{"compound": "Ba2PtPdGa6", "space_group": "R-3m", "system": "(11-20) surface, 9.8 Å film", "method": "HSE06 hybrid DFT", "remark": "doubtful: the cells may differ in a second way, such as a distortion that only some of them made, so their differences needn't come from the stated change", "vacuum work function [eV]": 3.83}
{"compound": "Ir3Cu2", "space_group": "R-3m", "system": "(0001) surface, 10.7 Å film", "method": "HSE12s", "vacuum work function [eV]": 6.12}
{"compound": "SrIn8", "space_group": "I4/mmm", "system": "(100) surface, 4.9 Å film", "method": "HSE06 hybrid DFT", "vacuum work function [eV]": 4.15}
{"compound": "TaAu5", "space_group": "Amm2", "system": "(010) surface, 7.0 Å film", "method": "r2SCAN meta-GGA", "vacuum work function [eV]": 4.88}
{"compound": "CHfSiZr", "system": "(110)-cut slab, film thickness ~12 Å, plane indexed on the ordered lattice, Ge replacing the outermost Si atoms", "method": "MS-B86bl", "vacuum work function [eV]": 4.45}
{"compound": "NbSeTe", "space_group": "R3m", "system": "sheet, 2 layers", "method": "rVV10", "remark": "doubtful", "vacuum work function [eV]": 5.41}
{"compound": "AgIn5", "system": "(110)-cut slab, thickness of about 9 Å, with substitution of the outermost In by Ga", "method": "HSE06 hybrid DFT", "vacuum work function [eV]": 4.34}
{"compound": "MnNi3 (0001)", "space_group": "P6_3/mmc, no. 194", "system": "4.0 Å thick film", "method": "r²SCAN+rVV10", "vacuum work function [eV]": 4.66}
{"compound": "MoNiRu", "system": "(010)-cut slab, film thickness ~8 Å, plane indexed on the ordered lattice, Ir replacing the outermost Ni atoms", "method": "DFT (PBEsol)", "vacuum work function [eV]": 5.16}
{"compound": "Ni3PtSc4 (11-20)", "space_group": "R-3m, no. 166", "system": "11.2 Å thick film", "method": "r²SCAN+rVV10", "vacuum work function [eV]": 3.68}
{"compound": "AuTiZr2 (110)", "space_group": "P4/mmm, no. 123", "system": "4.4 Å thick film", "method": "vdW-DF", "vacuum work function [eV]": 3.25}
{"compound": "AgAlCu2 (100)", "space_group": "Pmmn, no. 59", "system": "6.4 Å thick film", "method": "r²SCAN+rVV10", "vacuum work function [eV]": 4.82}
{"compound": "OsSi3Th (100)", "space_group": "I4mm, no. 107", "system": "10.5 Å thick film", "method": "DFT (PBEsol)", "vacuum work function [eV]": 4.16}
{"compound": "SnZr2 (100)", "space_group": "P4/nmm, no. 129", "system": "10.2 Å thick film", "method": "SCAN+rVV10", "vacuum work function [eV]": 3.87}
{"compound": "NbTi2Zn3 (110)", "space_group": "P4/mmm, no. 123", "system": "4.0 Å thick film", "method": "DFT (PBEsol)", "vacuum work function [eV]": 3.98}
{"compound": "CrGa2Ir (110)", "space_group": "Fm-3m, no. 225", "system": "10.7 Å thick film", "method": "DFT-LDA", "vacuum work function [eV]": 4.86}
{"compound": "In3Sr4Zn (110)", "space_group": "P4/mmm, no. 123", "system": "13.9 Å thick film", "method": "DFT-LDA", "vacuum work function [eV]": 2.34}
{"compound": "Pd4Pt5Rh (110)", "space_group": "P4/mmm, no. 123", "system": "3.9 Å thick film", "method": "HSE06 hybrid DFT", "vacuum work function [eV]": 5.47}
{"compound": "BiLa3NP (001)", "space_group": "P2_1/m, no. 11", "system": "9.3 Å thick film", "method": "WC", "vacuum work function [eV]": 2.54}
{"compound": "YMnPdSi2", "system": "(100) film, about 8 Å thick", "method": "HSE06 hybrid DFT", "remark": "doubtful", "vacuum work function [eV]": 4.26}
{"compound": "AuIn2La3MgPt2 (110)", "space_group": "Amm2, no. 38", "system": "8.0 Å thick film", "method": "EV93", "vacuum work function [eV]": 2.68}
{"compound": "AgMg4Pt2 (0001)", "space_group": "R-3m, no. 166", "system": "14.2 Å thick film", "method": "HSEsol", "vacuum work function [eV]": 3.25}
{"compound": "IrSn4", "system": "(100)-cut slab, thickness of about 13 Å, with substitution of the outermost Sn by Ga", "method": "optB86b-vdW", "vacuum work function [eV]": 4.26}
{"compound": "Hf2NNiZn (100)", "space_group": "P4/nmm, no. 129", "system": "13.6 Å thick film", "method": "r²SCAN+rVV10", "vacuum work function [eV]": 3.87}
{"compound": "AsLaS (010)", "space_group": "Pnma, no. 62", "system": "9.8 Å thick film", "method": "DFT (PBEsol)", "remark": "doubtful", "vacuum work function [eV]": 4.12}
{"compound": "GeNiRu2Si2 (110)", "space_group": "P4/mmm, no. 123", "system": "6.3 Å thick film", "method": "BEEF-vdW", "vacuum work function [eV]": 5.02}
{"compound": "CoMo5Ta6 (001)", "space_group": "Immm, no. 71", "system": "13.5 Å thick film", "method": "DFT (PBEsol)", "vacuum work function [eV]": 4.76}
{"compound": "Se8V3W", "system": "2D sheet", "method": "r2SCAN meta-GGA", "remark": "doubtful", "vacuum work function [eV]": 5.63}
{"compound": "Hf2Ti2Se7Te", "space_group": "Pm", "system": "sheet, 1 layer", "method": "rVV10", "vacuum work function [eV]": 5.29}
{"compound": "C5Ta2Ti3 (001)", "space_group": "Immm, no. 71", "system": "7.7 Å thick film", "method": "DFT (PBEsol)", "vacuum work function [eV]": 3.82}
{"compound": "La3N6Ti2", "system": "(101)-cut slab, film thickness ~8 Å, plane indexed on the ordered lattice, Zr replacing the outermost Ti atoms", "method": "HISS", "remark": "doubtful: this k-mesh is coarse for a metal", "vacuum work function [eV]": 4.29}
{"compound": "bcc Fe", "space_group": "Im-3m", "system": "(110) surface, 11.8 Å film", "method": "r2SCAN meta-GGA", "vacuum work function [eV]": 4.89, "expt.": "work function 5 eV (single crystal, (110) face)"}